Q: What does PBEsol on r²SCAN+rVV10 geometries give for a vacuum-separated ZrO2 (100) slab containing 6 cation planes and constructed from the non-centrosymmetric orthorhombic structure (space group Pca2_1) (polar c axis, 1×2 cell, bare, Hf-doped with 1 Hf replacing Zr per 51 Å² cell, dopants in the second cation layer) (remark: the same calculation in r2SCAN+rVV10 missed its lab check; the doped film is only metastable; the doped film is only metastable with the dopants in the middle)?
A: The segregation energy from the film's middle (negative if favorable) is 0.013 eV per Hf.